Simulation summary

Σ7 (0001) twist grain boundary in hcp Ti by r2SCAN -> d_min(Ti-Ti) 2.61 Å